First-principles data

According to DFT-PBEsol, wolframite-type scandium tantalate (-1.2% uniaxial strain along [010]) has a computed band gap of 4.1 eV. At the LDA+U level, monoclinic Cu2 F4 O2 Ru1 (C2/m) shows a harmonic mean of the directional hole effective masses of 1.739 m_0.